{"compound": "Mg4Ru2CuAg", "space_group": "P4/mmm", "system": "1 + 1 superlattice", "method": "GGA-PBEsol", "stiffness matrix element C33 [GPa]": 145.7, "stiffness matrix element C44 [GPa]": 79.45, "VRH Poisson's ratio": 0.272, "polycrystalline longitudinal elastic wave velocity vl [km s⁻¹]": 5.331, "vt (polycrystal) [km s⁻¹]": 2.985, "Debye characteristic temperature from elastic data [K]": 398.4}
{"compound": "rhombohedral Pt3Cu2", "space_group": "R-3m", "method": "GGA-PBEsol", "stiffness matrix element C33 [GPa]": 348.5, "stiffness matrix element C44 [GPa]": 51.05, "highest Γ-point phonon frequency of the simulation cell [cm^-1]": 260.1, "VRH Poisson's ratio": 0.349, "polycrystalline longitudinal elastic wave velocity vl [km s⁻¹]": 4.478, "vt (polycrystal) [km s⁻¹]": 2.156}
{"compound": "trigonal Pt2Ag", "space_group": "P-3m1", "method": "r2SCAN meta-GGA", "stiffness matrix element C33 [GPa]": 284.5, "stiffness matrix element C44 [GPa]": 33.40, "VRH Poisson's ratio": 0.369, "polycrystalline longitudinal elastic wave velocity vl [km s⁻¹]": 4.047, "vt (polycrystal) [km s⁻¹]": 1.841, "Debye characteristic temperature from elastic data [K]": 246.5}
{"compound": "tetragonal Ca2Sn2AsP", "space_group": "P4mm", "method": "HSE06 hybrid DFT", "stiffness matrix element C33 [GPa]": 98.85, "stiffness matrix element C44 [GPa]": 24.43, "VRH Poisson's ratio": 0.258, "polycrystalline longitudinal elastic wave velocity vl [km s⁻¹]": 4.389, "vt (polycrystal) [km s⁻¹]": 2.508, "Debye characteristic temperature from elastic data [K]": 278.4}
{"compound": "tetragonal MoPt2", "space_group": "I4/mmm", "method": "GGA-PBEsol", "stiffness matrix element C33 [GPa]": 446.7, "stiffness matrix element C44 [GPa]": 125.4, "VRH Poisson's ratio": 0.303, "polycrystalline longitudinal elastic wave velocity vl [km s⁻¹]": 5.049, "vt (polycrystal) [km s⁻¹]": 2.682, "Debye characteristic temperature from elastic data [K]": 362.2}
{"compound": "AlB2-type yttrium diboride", "method": "HSE06 hybrid DFT", "stiffness matrix element C33 [GPa]": 372.8, "stiffness matrix element C44 [GPa]": 173.6, "VRH Poisson's ratio": 0.133, "polycrystalline longitudinal elastic wave velocity vl [km s⁻¹]": 8.792, "vt (polycrystal) [km s⁻¹]": 5.719, "Debye characteristic temperature from elastic data [K]": 815.2}
{"compound": "hcp Ag", "space_group": "P63/mmc", "measured": "Ag (Fm-3m): Poisson's ratio 0.38 (298 K), longitudinal speed of sound 3.6 km/s (approximate), transverse speed of sound 1.61 km/s (isotropic), Debye temperature 225 K (bulk)", "method": "GGA-PBEsol", "stiffness matrix element C33 [GPa]": 194.1, "stiffness matrix element C44 [GPa]": 30.22, "VRH Poisson's ratio": 0.363, "polycrystalline longitudinal elastic wave velocity vl [km s⁻¹]": 3.922, "vt (polycrystal) [km s⁻¹]": 1.817, "Debye characteristic temperature from elastic data [K]": 238.3}
{"compound": "wurtzite MgS", "space_group": "P63mc", "method": "HISS", "stiffness matrix element C33 [GPa]": 89.28, "stiffness matrix element C44 [GPa]": 20.86, "VRH Poisson's ratio": 0.343, "polycrystalline longitudinal elastic wave velocity vl [km s⁻¹]": 6.598, "vt (polycrystal) [km s⁻¹]": 3.223, "Debye characteristic temperature from elastic data [K]": 381.7}
{"compound": "MgTaPt2", "space_group": "P4/mmm", "method": "r2SCAN meta-GGA", "stiffness matrix element C33 [GPa]": 245.8, "stiffness matrix element C44 [GPa]": 118.4, "VRH Poisson's ratio": 0.276, "polycrystalline longitudinal elastic wave velocity vl [km s⁻¹]": 4.423, "vt (polycrystal) [km s⁻¹]": 2.460, "Debye characteristic temperature from elastic data [K]": 324.7}
{"compound": "rhombohedral NbSeSH", "space_group": "R3m", "system": "(1,1) superlattice", "method": "rev-vdW-DF2", "stiffness matrix element C33 [GPa]": 51.98, "stiffness matrix element C44 [GPa]": 16.36, "highest Γ-point phonon frequency of the simulation cell [cm^-1]": 1326, "VRH Poisson's ratio": 0.233}
{"compound": "trigonal VCrN", "space_group": "P-31m", "system": "(2,2) superlattice", "method": "GGA-PBEsol", "stiffness matrix element C33 [GPa]": 452.2, "stiffness matrix element C44 [GPa]": 173.5, "VRH Poisson's ratio": 0.282, "polycrystalline longitudinal elastic wave velocity vl [km s⁻¹]": 8.755, "vt (polycrystal) [km s⁻¹]": 4.827, "Debye characteristic temperature from elastic data [K]": 749.9}
{"compound": "trigonal CoNiIr4Si4", "space_group": "P-3m1", "system": "(1,1) superlattice", "method": "GGA-PBEsol", "stiffness matrix element C33 [GPa]": 427.7, "stiffness matrix element C44 [GPa]": 106.2, "VRH Poisson's ratio": 0.313, "polycrystalline longitudinal elastic wave velocity vl [km s⁻¹]": 5.470, "vt (polycrystal) [km s⁻¹]": 2.856, "Debye characteristic temperature from elastic data [K]": 402.6}